DFT results

compound; space group; method; result
GaSiAsSe; P3m1; r2SCAN+rVV10; mean electron effective mass 0.39 electron masses
Cs3PaCl7; Cm; r2SCAN+rVV10; "computed least direct gap 1.12 eV; computed band gap with spin-orbit coupling 0.91 eV"
Sm3Ir2Si2; Cmcm; DFT-r2SCAN; mean interband ε2 from 800 to 2500 nm 30
BaRhSb; P2_1/c; r2SCAN+rVV10; "permittivity at 633 nm (ε1) 2.8; permittivity at 633 nm (ε2) 14"
Sc5Co2Sb; I4/mcm; DFT-r2SCAN; volume 20.2 Å³ per atom
C24H27NO6; P1; r2SCAN+rVV10; "energy above hull 159 meV/atom; cohesive energy 4.92 eV/atom; density 1.38 g/cm³"
YPdCuGa2; I-4m2; DFT-r2SCAN; "shear modulus 29.0 GPa; Young's modulus 79.9 GPa; Poisson ratio 0.38; density 7.49 g/cm³; hydrostatic bulk modulus 106 GPa; universal anisotropy index 0.59"
Rb3Pb2NpTe6; C2/m; r2SCAN+rVV10; "field gradient Vzz (Pb) -2.35 ×10²¹ V/m²; field gradient's asymmetry (Pb) 0.32"